Computed values

ordered Mg0.5Cd0.5S (space group P3m1), Ag(Cd) (site 2 of 3), substituted fraction x = 1/9 by PET-OMat-S (machine-learned potential) => substitution energy 1.6 eV
ZrPtSi2 (space group Cmcm), Ga substituting for Si (3-fold site), 1 in 36 by DFT (LDA) (remark: doubtful: it includes the strain energy of another functional's geometry) => substitution energy 0.5 eV
tetragonal spinel CuRh2O4, S(O), substituted fraction x = 1/16 by DFT (r2SCAN) => substitution energy 1.1 eV
Cd8S3Se5 (space group P3m1), Br substituting for Se (site 2 of 5), 1 in 15 by PET-OMat-S (machine-learned potential) => substitution energy 0.1 eV
Rh4Zn3Sb (space group I4/mmm), Pb(Sb), substituted fraction x = 1/4 by DFT-PBEsol => substitution energy 1.2 eV
Y3AlC3 (space group Pmma), B(C) (next to 1 Al), substituted fraction x = 1/12 by DFT (r2SCAN) => substitution energy 1.1 eV
Ag2HgSnSe4 (space group Pmn21), Cd(Hg), substituted fraction x = 1/4 by PET-OMAD-S (machine-learned potential) => substitution energy -0.7 eV
ordered Hf0.2Zr0.6Ti0.2N (space group I4mm), F(N) (next to 4 Hf and 2 Zr), substituted fraction x = 1/25 by r²SCAN+D3(BJ) => substitution energy 1.0 eV
breyite (calcium metasilicate), Sb(Si) (site 1 of 3), substituted fraction x = 1/6 by SevenNet-l3i5+D3(BJ) (machine-learned potential) => substitution energy 6.2 eV
Ge7SSe2Te4 (space group Cm), As substituting for Te (site 2 of 4), 1 in 12 by rMS-RPBEl (remark: doubtful: it includes the strain energy of another functional's geometry) => substitution energy 0.8 eV
Zr2PS2 (space group R-3m), C(S), substituted fraction x = 1/14 by vdW-DF-cx (remark: doubtful: it includes the strain energy of another functional's geometry) => substitution energy 4.1 eV
Nb5Si3 (space group P63/mcm), Re substituting for Si, 1 in 12 by DFT (r2SCAN) => substitution energy 2.1 eV
NbMnPd14 (space group P4/mmm), Ag(Pd) (site 1 of 5), substituted fraction x = 1/28 by DFT-PBEsol => substitution energy 0.0 eV
ZrTiPt2Si2 (space group Pmc21), Ni substituting for Pt (next to 2 Pt, 4 Si, 4 Ti and 2 Zr), 1 in 8 by DFT (r2SCAN) => substitution energy 0.7 eV
Ga4Al3N5P2 (space group Cm), Si(Ga) (site 3 of 4), substituted fraction x = 1/8 by hybrid DFT (HSE06) => substitution energy 0.3 eV
Ga3AlBAs5 (space group Imm2), Sn(Al), substituted fraction x = 1/5 by DFT-PBEsol => substitution energy 1.4 eV
tetragonal perovskite PTO, Ag(Ti), substituted fraction x = 1/8 by hybrid DFT (HSE06) (remark: doubtful: it includes the strain energy of another functional's geometry) => substitution energy 12.8 eV
Ti2TaZn6 (space group P6/mmm), Au(Zn), substituted fraction x = 1/18 by BEEF-vdW (remark: doubtful: it includes the strain energy of another functional's geometry) => substitution energy -0.1 eV
MgY2Rh3 (space group P-3m1), Pd(Rh) (next to 4 Mg and 4 Y), substituted fraction x = 1/18 by vdW-DF2 (remark: doubtful: it includes the strain energy of another functional's geometry) => substitution energy -0.1 eV
Ca2Al2Se5 (space group P-3m1), Ge(Al), substituted fraction x = 1/8 by HSE06+D3(BJ) (remark: doubtful: it includes the strain energy of another functional's geometry) => substitution energy 2.4 eV
Pd6SiSb2 (space group P31m), Pb(Sb), substituted fraction x = 1/12 by hybrid DFT (HSE06) => substitution energy 0.2 eV
manganese selenide (MnSe) (space group Amm2), Sb(Se) (5-fold site), substituted fraction x = 1/12 by r²SCAN+rVV10 => substitution energy 2.3 eV
Na2ScSbTe4 (space group P2/m), Ti(Sb), substituted fraction x = 1/4 by DFT (r2SCAN) => substitution energy -1.7 eV
Cu2ZnSiSSe3 (space group Cm), Al(Zn), substituted fraction x = 1/4 by BLYP (remark: doubtful: it includes the strain energy of another functional's geometry) => substitution energy 0.2 eV